{"formula": "tantalum sulfide TaS₄", "sg": "P4/mcc, #124", "xc": "WC", "E_form [eV per atom]": -0.66}
{"formula": "tetragonal lithium indium oxide", "case": "neutral V_Li, +1.2% biaxial (001) strain, 32-atom supercell, elemental reference states", "xc": "PBE", "remark": "doubtful: it includes the strain energy of another functional's geometry", "E_f [eV]": 4.60}
{"formula": "beta-tin nitride", "case": "Ge_Sn, 1/12 substitution", "xc": "r²SCAN+rVV10", "computed largest energy gap near the Fermi level [eV]": 0.607, "computed occupied-unoccupied gap [eV]": 0.607, "observed": "undoped Sn3N4 (γ, spinel, Fd-3m): band gap = 1.55 eV"}
{"formula": "MgZnO2", "sg": "P3m1", "case": "(11-20) surface, 6.5 Å film", "xc": "PBEsol", "valence band maximum below the vacuum level [eV]": 5.69}
{"formula": "CuZn", "sg": "R-3m", "case": "(11-20) surface, 6.6 Å film", "xc": "r2SCAN", "surface energy γ [J/m^2]": 1.48}
{"formula": "Hg3SeTe2", "sg": "P3m1", "case": "As substituting for Se, 1 in 4", "xc": "PET-OMat-S (machine-learned potential)", "substitution energy [eV]": 0.88}
{"formula": "cobalt nickel silicide Co₂NiSi₆", "sg": "I4/mmm, #139", "case": "(100) surface plane, 7.5 Å slab", "xc": "PBE", "DOS at EF [states/eV per atom]": 0.559}
{"formula": "LaZnSbO", "case": "(100) film, about 8 Å thick (on the ordered crystal's own axes), with P for the outermost Sb", "xc": "WC", "valence band maximum below the vacuum level [eV]": 2.79}